* calcium oxide (CaO) (Pm-3m): RPA@r2SCAN E − E_rocksalt 500.0 meV/atom
* B8 BaO, started as P63/mmc: LDA E − E_rocksalt -5.99 meV/atom
* SrTe (P63/mmc): PET-MAD-S 1.6 (machine-learned potential) E − E_rocksalt 58.76 meV/atom
* CsCl-type CdO: RPA@r2SCAN E − E_rocksalt 407.1 meV/atom
* titanium nitride (TiN) (P6_3/mmc), started as wurtzite: GFN1-xTB (tight binding) (remark: doubtful: it relaxed to a cell whose proportions differ from the given one's by over 8%) E − E_rocksalt 165.3 meV/atom
* rhombohedral SnTe: LDA E − E_rocksalt -0.010 meV/atom
* SrO (P63/mmc), started as P63/mmc: RPA@r2SCAN E − E_rocksalt 96.44 meV/atom